Computed values

* GaLi₃O₈P₂ [C2/m, no. 12]: PBEsol volume 9 Å³/atom
* Ba₂CdPt₂Zn [C2/m, no. 12]: r²SCAN volume 27 Å³/atom
* NbNi₂TiZn₂ [P-3m1, no. 164], pressurized to 20 GPa: PET-OMAD-S (machine-learned potential) volume 12 Å³/atom
* AlIrMgTi [F-43m, no. 216], biaxial ε_∥ = +1.6%, (001) plane: r²SCAN volume 15 Å³/atom